First-principles data

With DFT-r2SCAN, we obtain for the Mo/MoO2/Mo trilayer of bcc Mo(110) and approximately 10 Å of MoO2 quenched from the melt (ensemble mean of 3 small samples, stack listed upward from the bottom, close-packed rows parallel) (remark: this method missed its lab check; a learned potential made the glass; the film has reacted with the leads) a minimum rigid work of separation over all cuts of 2.86 J/m^2 and a relaxed W_sep at the weakest rigid cut of 1.29 J/m^2.
With r²SCAN + Boltzmann transport with a constant relaxation time, we obtain for C15 Al2Y (r2SCAN-relaxed structure) (remark: this method missed its lab check on Hall coefficients for a constant mean free path) an ordinary Hall coefficient R0 in the weak-field limit at 295 K (negative for electron-like carriers) of 2.84 ×10⁻¹⁰ m³/C.
With transition-state theory on ωB97M-V//r²SCAN+rVV10, we obtain for the reaction [C2H3O2]* + MoO2Br2 → Br* + [C2H3O2]MoO2Br at a full inhibitor layer of acetic acid (bound by AcOH + OH* → C2H3O2* + H2O; 3.4 per nm²), less one molecule per cell, on amorphous SiO2 with 4.1 OH per nm² (1.45 nm² cell, gas at 10 Pa) (remark: not checked against measurements; one patch of a glass that a learned potential made; the slab has a lower form; with estimated vibrations) a log10 of the net turnover frequency in s⁻¹ at 250 °C, neglecting competing reactions of -10.7, a log10 of the net turnover frequency in s⁻¹ at 400 °C, neglecting competing reactions of -8.5 and a log10 of the net turnover frequency in s⁻¹ at 550 °C, neglecting competing reactions of -7.1.
With r²SCAN+rVV10, we obtain for a surface Ti atom (bonded to 5 N, and to N of the adsorbate; 0.2 Å above the adsorbate-free surface's top heavy atom) beside the adsorbed product of the step Hf(NMe2)4 → Hf(NMe2)3* + NMe2* on bare TiN(100) (coverage 0.86 per nm²) (remark: the program warned about the relaxation's electronic state; the product may have lower forms) a shortest Ti–N bond length of 2.12 Å, a longest Ti–N bond of 2.29 Å and a substrate–adsorbate bond distance d(Ti–N) of 1.99 Å.
Calculations on antipolar orthorhombic (Pbca) HfO2 with Al on 6.25% of the cation sites and compensating vacancies on 1.56% of the O sites, with the dopants filling adjacent cation planes in turn, normal to the polar phase's b axis (Hf30Al2O63 supercell, cell shape and volume relaxed to zero stress) with HSE06 on r²SCAN+rVV10 geometries (remark: not checked against measurements) yield a total energy relative to the ferroelectric orthorhombic phase (Pca21) of 8.6 meV per formula unit.
Calculations on an In atom (bonded to 5 O and 1 H; to 6 O without the defect; 2.00 Å from the defect) at interstitial H (charge -1; as H on metal; nearest metals Ga at 1.7 Å, In at 2.0 Å, Ga at 2.7 Å, In at 3.3 Å and In at 3.3 Å) in amorphous In-Ga-O with In:Ga = 1:1 with DFT-r2SCAN (remark: such values missed their lab check, which had only other elements; a learned potential made the glass; usually not the lowest form at this charge) yield a ¹¹⁵In nuclear quadrupole coupling constant (C_Q) of -335 MHz and an asymmetry parameter η of the electric field gradient tensor of 0.26.
Calculations on the reaction O-H* + Mo(NtBu)2(NMe2)2 → O-Mo(NtBu)2(NMe2)* + HNMe2 (Mo(NtBu)2(NMe2)2 = bis(tert-butylimido)bis(dimethylamido)molybdenum) on amorphous Al2O3 with 7.2 OH per nm² (2.22 nm² cell, gas at 10 Pa) with transition-state theory on HSE06-D3(BJ)//r²SCAN+rVV10 (remark: r2SCAN+rVV10 missed its lab check on sticking probabilities; includes a surface proton's move; no saddle was found; one patch of a glass that a learned potential made; the path is probably at a poor site; the slab has a lower form) yield a log10 of the net turnover frequency in s⁻¹ at 150 °C, neglecting competing reactions of 3.3, a log10 of the net turnover frequency in s⁻¹ at 250 °C, neglecting competing reactions of 2.8, a log10 of the net turnover frequency in s⁻¹ at 350 °C, neglecting competing reactions of 2.3 and a log10 of the net turnover frequency in s⁻¹ at 450 °C, neglecting competing reactions of 2.0.
With r²SCAN+rVV10, we obtain for a C atom (in C4H10Ga; bonded to 3 H and C; one of 2 alike) of reacted GaEt3 (split into C4H10Ga (on O) and C2H5 (on Ga)) on bare amorphous InGaZnO4 (coverage 0.86 per nm²) (remark: one small patch, and a learned potential made the glass; other products may be lower) a shortest C–H bond length of 1.09 Å, a longest C–H bond of 1.10 Å, a length of the C–C bond of 1.53 Å and a vertical distance above the highest heavy atom of the adsorbate-free surface of 1.1 Å.